Computed values

| Crystal | Space group | System | Theory | Remark | Result |
|---|---|---|---|---|---|
| Ta | Im-3m | Br migration by the interstitial mechanism | PBEsol + harmonic transition-state theory on rescaled r²SCAN geometries and vibrations | not checked against measurements; most of the impurity would be trapped at vacancies, so a measured diffusivity would be lower | log10 of the diffusivity in m²/s (100 °C) -16.2; log10 of the diffusivity in m²/s (400 °C) -12.1; log10 of the diffusivity in m²/s (800 °C) -10.1; activation energy of diffusion (Arrhenius slope at 400 °C) 0.68 eV; log10 of the diffusion prefactor D0 in m²/s (400 °C) -6.9 |
| W | Im-3m | V on W's site at the 1/2⟨111⟩ 71° mixed dislocation, Burgers vector 1/2⟨111⟩, line along ⟨111⟩, glide plane (110), one defect per 8.2 Å of line | GGA-PBEsol | - | distance from V to its nearest atom (at the core) 2.42 Å; Löwdin charge of V (at the core) 0.28 e; distance of its best site from the core's centre 1.3 Å; excess Voronoi volume of its best site in the clean core -3.1 % |
| bare (111)-oriented platinum surface | - | ordered monolayer of C6H6O (R-OH → RO* + ½ H2, R = phenyl), surface density 4.28 molecules per nm², 2 in each cell | rev-vdW-DF2 | this kind of calculation missed its lab check; such changes were mostly too negative | change in work function on coating -1.45 eV |
| CH3CCH* → CH2CCH* + H* on Co/Si-terminated CoSi2(110) | - | - | optB88-vdW//rev-vdW-DF2 | the same calculation in rev-vdW-DF2 missed its lab check | activation barrier from the adsorbed reactant 1.19 eV; energy of the transition state relative to the gas-phase reactant -1.25 eV |
| Si dangling bond with three N back-bonds where Sb replaces the Si, near the Si3N4/Al0.25Ga0.75N interface on the polar faces | - | interface 2 between Al0.25Ga0.75N (N face, (000-1)) and amorphous Si3N4, 5.1 Å into the Si3N4 | TASK | one site in one model; its depth differs with its charge; the same calculation in HSE06 missed its lab check | transition level above valence band of Al0.25Ga0.75N (0/-1) 2.57 eV |
| monoclinic (P21/c) Hf0.5Zr0.5O2 with La on 12.5% of the cation sites and Mo on 6.25% of the cation sites | - | stress-free, one quasi-random Hf13Zr13La4Mo2O64 cell | r²SCAN+rVV10 | the monoclinic phase is strongly distorted | density 7.524 g/cm³; effective polar phonon frequency 241 cm-1 |
| β-Si3N4(0001) with 6.0 NH2/nm² and 6.0 NH/nm² | - | band of the Si-N stretch of NH2 bonded to Si (mixed with the motion of the slab's own bonds; one mode per cell) at the reacting site before the step N-H* + SiCl4 → N-SiCl3* + HCl, 1.5 nm² surface cell | rev-vdW-DF2 | not checked against measurements | infrared intensity (per cell, field normal to the surface) 17 km/mol |
| alpha-cristobalite SiO2 (101) surface carrying 4.9 × 10¹⁴ single silanols/cm² | - | band of the N-N stretch of NH2 bonded to N and Ru (mixed with the wag of NH2 bonded to N and Ru; one mode per cell) at the reacting site after the step O-Ru(EtCp)* + N2H4 → O-Ru(NHNH2)* + EtCpH (earlier: Ru(EtCp)(dmpd) binds at O-H and loses dmpd as Hdmpd; dmpd = 2,4-dimethylpentadienyl), 1.6 nm² surface cell | r²SCAN+rVV10 | the product may have lower forms | mean length of the stretching bonds 1.429 Å; Cartesian force constant between the bond's two atoms (along the bond) 21.5 eV/Å²; share of the named motion in the band 39 % |
| ruthenium(0001) carrying a quarter monolayer of oxygen in hcp hollows, (2×2) | - | band of the in-plane vibration of H bonded to three Ru (the higher in wavenumber of 2 such; one mode per cell) at the reacting site after the step MeOH → OMe* + H* (MeOH dissociates at a bond to H), 1.0 nm² surface cell | rev-vdW-DF2 | not checked against measurements; the product may have lower forms | infrared intensity (per cell, field normal to the surface) 0.7 km/mol |
| gas-phase dissociative electron attachment e⁻ + TiCl3(hfac) → TiCl3⁻ + hfac | - | hfac: hexafluoroacetylacetonato | PBE0-D3(BJ)//ωB97X-D3(BJ) | not checked against measurements | thermochemical threshold energy at 0 K 1.66 eV |
| reduced-density amorphous InGaZnO4 (ρ = 5.53 g cm⁻³) | - | In atom (with a share of the trapped electrons; neighbours O at 2.11, 2.13, 2.38 and 2.56 Å; nearest metal In at 2.81 Å; 1.45 Å from the defect) at an O vacancy with one H 2.2 Å away (charge -1; as H on metal; the missing O was bonded to 2 In and 1 Ga; the metals nearest to the vacant site are In at 1.4 Å, In at 1.9 Å, Ga at 2.9 Å, Zn at 3.0 Å and Ga at 3.1 Å) | HSE06 on r²SCAN geometries | such values missed their lab check, which had only other elements; a learned potential made the glass; it may ionize in a larger cell; metals trap two of the electrons, and in HSE06 such forms are almost never as stable as charge +1; the sign means little, as η is near 1 | quadrupole coupling C_Q of ¹¹⁵In -377 MHz; field-gradient asymmetry η 0.98 |
| first transition state of wet H3PO4 etching of the Si-N bond in SiH(OH)2-NHSiH3, a silicon nitride cluster model, with H3O⁺ in the solution | - | 3 further explicit waters, etchant at 1 mol/L, its parts already together, associative path; at this point: Si-O forms and H transfer | ωB97M-V/SMD//B3LYP-D4 | - | Si-N Wiberg bond order (bond to the leaving group) 0.48; intrinsic atomic orbital charge on the central Si 1.60 e; intrinsic atomic orbital charge on the leaving N -0.94 e; Si-O Wiberg bond order (forming bond) 0.26 |